Within r2SCAN's bands fitted to HSE06's (with spin-orbit coupling), Ag₂PdO₂ in Immm, No. 71 is found to have a band gap used in the calculation (HSE06 with spin-orbit coupling) of 1.10 eV.
Within r2SCAN's bands fitted to HSE06's (with spin-orbit coupling), CsLiZnS₂ in I-4m2, No. 119 is found to have a band gap used in the calculation (HSE06 with spin-orbit coupling) of 3.66 eV.
Sc₂ZnN in Cmcm, No. 63 was studied in r2SCAN, quasi-harmonic to first order, where its mean linear thermal expansion coefficient at room temperature from r2SCAN equals 10.39 ppm/K, its linear thermal expansivity α averaged from 300 K to 1000 K using the r2SCAN meta-GGA equals 11.6 ppm/K, its r2SCAN-calculated mean Grüneisen constant at room temperature equals 1.44 and its constant-volume thermal pressure coefficient at room temperature from the r2SCAN functional equals 3.43 MPa/K.
Within r2SCAN+rVV10, Zr₂CAs in P6₃/mmc, No. 194 is found to have an incompressibility of 173 GPa.
Within r2SCAN+rVV10, Y₄AuTe₃ in R-3m, No. 166 is found to have an incompressibility of 66 GPa.
Within r2SCAN+U+rVV10, KCu₂H₃P₂O₈F₂ in C2/m, No. 12 is found to have a calculated energy band gap of 2.21 eV.
Within r2SCAN meta-GGA, the (201) Ti₂NbBi surface in P4₂/mmc, No. 131 is found to have an electron work function of 3.83 eV.
K₂Fe₄O₇ in P-31m, No. 162 was studied in r2SCAN+U, where its incompressibility equals 126 GPa.
Within HSE06 hybrid DFT, Cu₂ZnGeTeS₃ in Cm, No. 8 is found to have a ΔE_f of -0.48 eV per atom.
Within r2SCAN meta-GGA, SrMg₅Si₂ in Immm, No. 71 is found to have a ΔE_f of -0.22 eV per atom.
SrAu₂Sb₂ in P2₁/m, No. 11 was studied in DFT (PBEsol), where its smallest principal value of the phonon-limited resistivity tensor at room temperature with spin-orbit coupling (SOC) equals 35.95 μΩ-cm, its electrical resistivity anisotropy ratio (max/min) including spin-orbit coupling equals 4.78, its Ziman resistivity ρ_e-ph at T = 77 K with spin-orbit coupling (SOC) equals 11.33 μΩ-cm, its phonon-limited temperature coefficient of resistivity α (300 K, SOC included) equals 0.341 % per K, its Drude electron collision time at room temperature with spin-orbit effects included equals 8.2 fs and its PBEsol plasma energy including spin-orbit coupling equals 3.44 eV.
Within r2SCANh, HgP in R-3m is found to have a static ε_r of 19.3.
Within r2SCAN meta-GGA, Zr₄NiRu₃ in Im-3m, No. 229 is found to have a calculated energy band gap of 0.00 eV.
Sc₄NiBi₂ in I4/mcm, No. 140 was studied in r2SCAN meta-GGA, where its crystallographic density D_x equals 6.60 g/cm3, its ΔE vs. competing phases equals 18 meV per atom, its atomisation energy per atom equals 4.26 eV per atom and its density of states at the Fermi level equals 0.18 per eV per atom.
Within r2SCAN meta-GGA, K2Zn5As4 in Cmcm is found to have a crystallographic density D_x of 4.96 g/cm3, a ΔE vs. competing phases of -3 meV per atom and an atomisation energy per atom of 2.32 eV per atom.
ZnGeAsP in I2₁2₁2₁, No. 24 was studied in an optimally tuned hybrid (PBE-based, with a spin-orbit correction), where its excess of the minimum direct energy gap over E_g as predicted by the optimally tuned hybrid equals 0.04 eV.
the (100) PbTi₃O₇ surface in P2₁/m, No. 11 was studied in r2SCAN meta-GGA, where its valence band maximum below the vacuum level equals 5.74 eV.
Ag₂SnTeS₂ in Imm2, No. 44 was studied in HSE06 hybrid DFT, where its calculated energy band gap equals 0.94 eV.
AsHS₂ in Pna2₁, No. 33 (gap: G0W0) was studied in G₀W₀@r2SCAN, where its calculated lowest direct QP bandgap (G0W0, before subtracting the exciton binding energy) equals 4.21 eV.
rhombohedral Bi was studied in r2SCAN+D4, where its calculated energy band gap equals 0.00 eV. Experimentally, it has a smallest direct gap of 0.01 eV (semimetal, gap at L point, approximate).
Within r2SCAN meta-GGA, Mo₂Si in I4/mcm, No. 140 is found to have a frequency increase Δω of the highest Raman mode on a linear contraction of 1% of 19.8 cm^-1.
Within r2SCAN meta-GGA, ZrTiW₄ in F-43m, No. 216 is found to have a crystallographic density D_x of 13.55 g/cm3, a ΔE vs. competing phases of 65 meV per atom, an atomisation energy per atom of 7.08 eV per atom and a density of states at the Fermi level of 0.38 per eV per atom.
Al₅As₃S₃ in Pmm2, No. 25 was studied in G₀W₀@r2SCAN, with spin-orbit coupling where it matters, at 300 K, where its G0W0 hole density-of-states effective mass equals 1.05 m₀.
Within r2SCAN meta-GGA, NaPtGe₂As in I4mm, No. 107 is found to have a volume of 20.0 Å^3/atom.